Relaxed structures from a DFT study of N on O's site near the interface of SiO2 on the polar faces of GaN

They can include metastable forms and reference structures, such as a clean host or a free molecule. Learned potentials proposed many of the starting structures, and made any amorphous part.

A periodic cell (Ga158H12N151O145Si66, charge -1), relaxed in HSE06:
532
Lattice="11.0371 11.4701 0 -11.9201 11.4701 0 0.483 -0.349 25.1699" pbc="T T T"
N -9.171 8.862 0.446
N 2.331 8.863 0.425
N -3.002 7.221 0.489
N -3.46 18.692 0.519
N -6.878 11.127 0.618
N 4.604 11.134 0.634
N -2.085 4.201 0.706
N 3.232 5.746 0.73
N 0.134 6.504 0.722
N -6.058 8.021 0.689
N 5.416 8.02 0.715
N -2.537 15.67 0.711
N 5.814 16.36 0.735
N 2.785 17.217 0.724
N -0.321 17.965 0.732
N -0.748 9.585 0.815
N -3.748 10.362 0.846
N 1.476 11.953 0.807
N -5.669 16.363 0.759
N -1.208 21.049 0.844
N -1.163 1.205 0.922
N 1.017 3.486 0.867
N 7.725 10.367 0.866
N -10.026 11.945 0.868
N -1.598 12.672 0.908
N -4.718 13.409 0.909
N 6.763 13.409 0.908
N 0.574 14.952 0.851
N -7.805 14.206 0.982
N 3.675 14.198 0.955
Ga -7.397 9.359 1.223
Ga 4.079 9.363 1.238
Ga -3.459 5.451 1.255
Ga 1.896 7.089 1.272
Ga -1.21 7.758 1.255
Ga -4.268 8.555 1.318
Ga 7.201 8.562 1.348
Ga -10.446 10.103 1.332
Ga 1.058 10.105 1.291
Ga -3.905 16.92 1.279
Ga 1.442 18.545 1.275
Ga -1.665 19.22 1.27
Ga -2.496 2.454 1.449
Ga -0.346 4.765 1.371
Ga 5.002 6.213 1.396
Ga -5.152 11.594 1.394
Ga 6.326 11.601 1.415
Ga -8.195 12.367 1.369
Ga 3.286 12.367 1.377
Ga -2.935 13.915 1.443
Ga 2.33 15.474 1.438
Ga -0.793 16.221 1.372
Ga 4.564 17.681 1.369
Ga 0.566 1.722 1.514
Ga 2.77 4.013 1.457
Ga -2.01 10.9 1.492
Ga 9.457 10.905 1.514
Ga 0.14 13.177 1.486
Ga -6.035 14.67 1.542
Ga 5.44 14.67 1.522
N -3.417 5.512 3.248
N -1.22 7.793 3.244
N -7.386 9.33 3.221
N 4.095 9.333 3.234
N -0.327 4.745 3.327
N -6.491 6.268 3.309
N 4.986 6.272 3.332
N 1.905 7.066 3.257
N -4.285 8.548 3.272
N 7.188 8.552 3.296
N -10.456 10.084 3.29
N 1.031 10.087 3.264
N -8.239 12.376 3.344
N 3.238 12.372 3.343
N -0.774 16.205 3.325
N -3.864 16.983 3.268
N 1.456 18.53 3.254
N -1.673 19.258 3.256
N 0.584 1.695 3.431
N -2.526 2.456 3.398
N 2.77 3.999 3.387
N -2.055 10.857 3.414
N 9.415 10.86 3.433
N -5.165 11.603 3.35
N 6.312 11.604 3.365
N 0.15 13.154 3.41
N -2.966 13.921 3.392
N 5.425 14.673 3.436
N 2.328 15.458 3.369
N -6.05 14.679 3.452
Ga 0.13 6.543 3.917
Ga -2.966 7.276 3.934
Ga -6.06 8.061 3.92
Ga 5.411 8.066 3.948
Ga -9.129 8.828 3.935
Ga 2.351 8.834 3.946
Ga -0.723 9.558 3.949
Ga 2.776 17.253 3.947
Ga -0.323 18.005 3.911
Ga -1.19 1.187 4.035
Ga 1.001 3.493 4.01
Ga -2.1 4.26 3.967
Ga -5.16 5.01 3.976
Ga 3.217 5.794 3.977
Ga -3.837 10.326 3.969
Ga 7.633 10.327 3.998
Ga -6.932 11.092 3.965
Ga 4.544 11.09 3.982
Ga -10.008 11.862 3.974
Ga 1.472 11.854 3.979
Ga -1.626 12.653 4.022
Ga -4.727 13.385 4.017
Ga 6.749 13.385 4.021
Ga -7.835 14.167 4.017
Ga 3.643 14.16 4.013
Ga 0.558 14.951 3.996
Ga -2.548 15.725 3.97
Ga -5.608 16.486 4.003
Ga -3.419 18.747 3.958
Ga -1.179 21.024 3.957
N 0.999 3.478 5.937
N -2.103 4.259 5.915
N -5.173 5.012 5.921
N 3.23 5.787 5.923
N 0.138 6.539 5.888
N -2.97 7.288 5.894
N -6.052 8.06 5.891
N 5.418 8.068 5.912
N -9.13 8.838 5.894
N 2.353 8.843 5.903
N -0.72 9.569 5.905
N -3.842 10.332 5.922
N 7.627 10.331 5.95
N -6.934 11.099 5.925
N 4.542 11.097 5.936
N -10.026 11.862 5.923
N 1.454 11.854 5.931
N -4.749 13.399 5.949
N 0.551 14.938 5.925
N -2.556 15.727 5.917
N -5.626 16.494 5.947
N 2.784 17.243 5.89
N -0.32 18.002 5.879
N -3.427 18.763 5.918
N -1.175 21.037 5.905
N -1.192 1.175 5.976
N -1.633 12.645 5.966
N 6.731 13.393 5.953
N -7.844 14.178 5.962
N 3.633 14.167 5.959
Ga -0.326 4.751 6.542
Ga 1.913 7.068 6.55
Ga -1.205 7.801 6.54
Ga -2.061 10.828 6.543
Ga -2.982 13.932 6.539
Ga 8.497 13.935 6.54
Ga -0.777 16.209 6.531
Ga 1.46 18.517 6.504
Ga -1.657 19.272 6.543
Ga 0.595 1.687 6.573
Ga 2.75 4.015 6.571
Ga -3.424 5.521 6.589
Ga -6.496 6.28 6.566
Ga 4.983 6.304 6.62
Ga -4.288 8.555 6.567
Ga 7.166 8.557 6.612
Ga -7.367 9.319 6.571
Ga 4.107 9.323 6.616
Ga 1.028 10.082 6.612
Ga 9.41 10.83 6.552
Ga -5.164 11.609 6.567
Ga 6.3 11.607 6.597
Ga -8.27 12.376 6.559
Ga 3.211 12.361 6.584
Ga 0.155 13.146 6.572
Ga -6.064 14.705 6.568
Ga 5.415 14.696 6.557
Ga 2.305 15.472 6.551
Ga -3.874 16.991 6.605
Ga 0.572 21.561 6.577
N 1.477 18.522 8.43
N 0.607 1.68 8.525
N 2.718 4.028 8.506
N -0.333 4.734 8.482
N -3.448 5.516 8.549
N 1.937 7.086 8.48
N -1.221 7.802 8.488
N -4.283 8.56 8.531
N -7.356 9.32 8.543
N -2.049 10.818 8.487
N 9.432 10.819 8.494
N -5.16 11.617 8.519
N 6.301 11.614 8.548
N -8.28 12.382 8.506
N 3.201 12.362 8.531
N 0.163 13.139 8.527
N -3.005 13.93 8.463
N 8.478 13.934 8.462
N -6.08 14.719 8.512
N 5.397 14.707 8.498
N 2.267 15.488 8.485
N -0.789 16.191 8.472
N 4.542 17.748 8.526
N -1.669 19.277 8.492
N 0.571 21.57 8.55
N 4.988 6.322 8.585
N 7.16 8.564 8.576
N 4.119 9.332 8.568
N 1.031 10.083 8.59
N -3.897 16.985 8.563
Ga 0.168 6.544 9.021
Ga -1.657 12.649 9.012
Ga 9.824 12.652 9.013
Ga 3.599 14.196 9.049
Ga -0.295 17.997 8.998
Ga -2.104 4.23 9.127
Ga -6.937 11.14 9.118
Ga -4.764 13.429 9.13
Ga 6.718 13.424 9.129
Ga -7.874 14.212 9.066
Ga -2.559 15.697 9.13
Ga 1.886 20.272 9.139
Ga 0.977 3.473 9.194
Ga 3.215 5.793 9.205
Ga -2.966 7.286 9.2
Ga -6.021 8.03 9.197
Ga -0.733 9.548 9.203
Ga -3.809 10.347 9.161
Ga 7.665 10.35 9.167
Ga 4.528 11.104 9.226
Ga -10.016 11.874 9.229
Ga 0.527 14.935 9.179
Ga 5.821 16.461 9.23
Ga 2.766 17.246 9.167
Ga -3.43 18.765 9.199
Ga -1.178 21.021 9.206
Ga 2.384 8.824 9.285
Ga 1.463 11.862 9.253
Ga -5.674 16.485 9.261
Ga 5.404 8.094 9.356
N 0.221 6.545 10.886
N -1.7 12.663 10.887
N 9.792 12.663 10.885
N -7.937 14.235 10.946
N 3.522 14.242 10.921
N -0.235 17.998 10.863
N -2.116 4.213 11.056
N 3.229 5.773 11.118
N -3.755 10.373 11.107
N 7.745 10.38 11.099
N -6.954 11.154 11.092
N -4.81 13.432 11.078
N 6.688 13.45 11.073
N -2.581 15.678 11.067
N 2.774 17.246 11.088
N 1.925 20.279 11.088
N 0.898 3.438 11.21
N -2.976 7.264 11.181
N -6.004 8.054 11.213
N 2.437 8.839 11.232
N -0.726 9.491 11.21
N 4.524 11.161 11.178
N 0.439 14.907 11.195
N 5.773 16.434 11.237
N -3.421 18.743 11.165
N -1.132 20.964 11.244
N -9.991 11.881 11.278
N 1.467 11.871 11.317
N -5.729 16.454 11.276
N 5.416 8.152 11.373
Ga -7.355 9.347 11.459
Ga -0.369 4.856 11.604
Ga -0.832 16.318 11.594
Ga 0.433 1.581 11.703
Ga -1.137 7.611 11.672
Ga -1.956 10.911 11.661
Ga 9.532 10.916 11.659
Ga -5.136 11.634 11.696
Ga 6.35 11.644 11.67
Ga -8.177 12.524 11.726
Ga 3.299 12.528 11.744
Ga -0.016 13.048 11.684
Ga -3.013 13.887 11.661
Ga 8.483 13.895 11.659
Ga -6.212 14.608 11.716
Ga 5.26 14.598 11.687
Ga -1.591 19.076 11.658
Ga 2.717 4.015 11.796
Ga -3.458 5.44 11.771
Ga 1.905 7.024 11.823
Ga 2.262 15.472 11.766
Ga -3.919 16.932 11.762
Ga 1.44 18.477 11.769
Ga -4.216 8.618 11.869
Ga 7.25 8.629 11.868
Ga 1.046 10.002 11.939
Ga 4.466 17.737 11.937
Ga 0.647 21.513 11.922
Ga 4.888 6.34 12.003
Ga 4.082 9.514 12.188
O -1.314 17.505 13.049
O -0.864 6.004 13.066
O 4.395 13.557 13.148
O -1.005 11.776 13.172
O 10.571 11.834 13.159
O -7.042 13.482 13.192
H 2.741 3.877 13.321
H 1.682 6.73 13.307
H 2.262 15.403 13.295
H 1.21 18.412 13.281
O -5.319 11.244 13.422
O 6.333 11.336 13.418
O -3.025 13.425 13.415
O 8.555 13.477 13.423
O -3.285 5.208 13.556
O 7.545 8.944 13.636
O -3.761 16.767 13.551
O -4.085 8.91 13.666
O 1.109 9.424 13.654
O -10.018 9.768 13.672
O 4.675 6.484 13.83
O 4.358 17.808 13.766
Si -2.136 12.367 14.236
Si 9.428 12.402 14.233
Si -2.336 17.02 14.227
Si -1.876 5.522 14.25
N 3.67 10.151 14.254
Si -4.434 10.319 14.387
Si 7.174 10.345 14.355
O -3.026 11.101 14.736
O 8.588 11.101 14.719
Si 2.252 9.299 14.788
Si -6.98 13.819 14.802
Si 4.443 13.827 14.763
O -8.295 8.067 14.853
Si -9.093 9.47 14.938
O 5.586 14.989 14.903
O -5.943 15.085 14.888
O -1.811 15.671 14.915
O -1.316 4.235 15.028
O -7.949 10.629 14.98
Si 3.474 18.115 15.079
Si 3.804 6.58 15.186
O 2.752 7.795 15.152
O 2.337 16.948 15.249
O 2.868 5.257 15.337
O -1.908 6.784 15.262
O -8.461 14.174 15.345
O 3.031 14.379 15.323
O -2.315 18.229 15.296
O -1.374 13.116 15.449
O -0.902 1.645 15.491
O 4.765 12.456 15.51
O 6.153 10.178 15.605
Si 4.652 10.82 15.565
O 0.501 14.944 15.625
O -5.398 10.177 15.697
O -6.435 12.616 15.721
O 0.963 3.402 15.788
Si -1.061 14.642 15.899
Si 2.001 15.494 15.874
Si -0.612 3.155 15.993
Si 2.499 3.841 15.981
O -4.168 5.795 16.011
Si -6.74 11.042 15.979
O -4.609 17.279 16.023
O 1.543 9.779 16.178
Si 6.288 15.733 16.156
Si -5.194 15.752 16.164
O 1.128 20.952 16.32
Si -3.006 6.885 16.424
Si -3.443 18.358 16.43
O -6.734 6.74 16.51
O 4.703 6.713 16.58
O 8.171 8.468 16.633
O -3.312 8.463 16.669
O -4.048 14.743 16.677
O 7.431 14.746 16.703
O -1.002 9.831 16.772
O -1.389 21.202 16.803
O 4.095 10.607 17.123
O -6.318 15.859 17.326
O 5.134 15.871 17.29
Si 0.503 9.603 17.377
Si 9.046 9.582 17.429
O -1.604 14.795 17.437
O -1.188 3.263 17.523
Si -2.457 9.609 17.45
O -7.247 10.795 17.494
O 2.08 15.647 17.453
Si 0.062 20.958 17.503
O 2.689 3.936 17.56
O 8.203 10.948 17.578
O -3.395 10.915 17.659
O -2.41 6.381 17.841
Si 4.791 17.368 17.829
Si 5.218 5.869 17.882
O -2.863 17.885 17.862
Si -3.131 14.636 18.016
Si -2.731 3.143 18.062
O 0.572 8.148 18.138
O 0.111 19.539 18.302
O -10.62 10.705 18.531
O 0.857 10.768 18.461
O -4.916 6.383 18.667
O 6.553 6.37 18.71
Si 4.34 11.113 18.655
O 5.904 11.499 18.811
Si 7.488 11.683 18.844
O -3.375 13.242 18.775
O 7.967 13.223 18.791
Si 2.701 4.778 18.919
Si 2.287 16.287 18.896
O 3.584 17.265 18.891
O 4.026 5.717 18.958
Si -3.387 5.913 19.047
O 9.373 9.148 18.961
O -2.057 9.187 18.968
Si -7.068 11.281 19.027
Si -3.928 11.739 18.963
O 3.529 12.496 19.003
O -3.178 4.304 19.114
O 1.4 5.736 19.059
O -3.596 15.776 19.08
Si -3.829 17.383 19.061
O -5.515 11.694 19.161
O -7.939 12.629 19.281
O 1.004 17.185 19.309
Si 0.958 7.251 19.441
Si 0.545 18.704 19.625
O 3.933 9.945 19.75
O 2.535 15.004 19.818
O 2.78 3.611 20.019
O -7.523 10.054 20.013
Si 0.756 11.27 19.997
O 2.242 7.934 20.133
Si -10.795 11.254 20.052
Si 2.775 13.438 20.102
O 8.037 10.997 20.22
O 1.285 12.78 20.223
O 1.623 1.306 20.282
Si -2.027 10.091 20.317
Si 9.353 10.069 20.297
O -3.321 11.048 20.302
Si -8.842 13.524 20.299
O 1.828 19.453 20.261
O -2.915 6.601 20.422
O 10.608 11.079 20.446
O -3.339 18.032 20.448
O -0.29 7.117 20.5
O -0.778 11.101 20.457
O -0.716 18.601 20.659
Si 2.856 9.277 20.791
Si -8.655 9.338 20.944
O 1.655 10.343 20.956
O -9.903 10.36 21.054
Si -1.72 7.346 21.225
Si -2.192 18.816 21.28
O -1.991 8.932 21.427
O 3.681 13.53 21.436
O -2.527 20.397 21.428
O -7.998 13.624 21.672
O 3.264 8.842 22.316
O 4.904 11.443 22.373
O -6.566 11.514 22.355
O -8.249 8.927 22.47
Si 4.431 12.928 22.717
O -1.823 6.76 22.764
Si -7.099 12.947 22.811
O -2.291 18.235 22.814
O -5.749 8.965 23.423
O 4.942 4.517 23.503
O 1.17 7.665 23.502
O 5.708 8.968 23.461
O 5.641 13.714 23.466
O 4.479 15.932 23.522
O 0.683 19.128 23.535
O -1.663 2.252 23.619
O -3.1 4.423 23.642
O -0.413 4.633 23.555
O 2.343 5.044 23.579
O -4.49 6.575 23.645
O -5.896 13.731 23.568
O -2.115 13.715 23.627
O -3.555 15.884 23.648
O -0.865 16.09 23.553
O 1.896 16.527 23.57
O 6.97 6.577 23.676
Si 2.379 8.689 23.697
O 0.682 12.621 23.715
O 1.129 1.19 23.758
O 4.264 6.934 23.828
O -3.145 8.643 23.815
O 8.313 8.651 23.845
O 1.83 10.223 23.803
Ga -5.87 10.705 23.794
O -1.563 10.656 23.832
Ga 5.616 10.708 23.83
O -4.125 11.226 23.82
O 7.36 11.234 23.834
O 3.854 18.378 23.806
Si 1.852 20.178 23.795
Ga 0.79 5.921 23.934
Si -2.931 7.057 23.909
O -9.819 10.209 23.892
O 9.917 10.658 23.852
O 3.245 12.632 23.855
Ga 6.173 15.46 23.942
Ga 0.332 17.377 23.942
O -8.215 12.508 23.97
Ga -5.314 15.483 23.976
Si -3.397 18.537 23.952
Ga -0.616 0.9 24.119
Si -1.668 3.788 24.053
Si 3.787 5.395 24.107
Si -5.728 7.561 24.091
Si 5.735 7.564 24.121
Ga -1.055 12.365 24.104
Si -2.123 15.251 24.058
Si 3.346 16.857 24.1
Si -3.025 10.171 24.248
Si 1.927 11.776 24.212
Si 8.453 10.177 24.27
Si -9.6 11.755 24.283
H 1.514 3.083 25.015
H -0.332 9.35 24.97
H 1.069 14.558 24.999
H -0.783 20.823 25
H -4.266 13.027 25.056
H 7.226 13.012 25.054
H -7.244 13.874 25.138
H 4.203 13.851 25.108
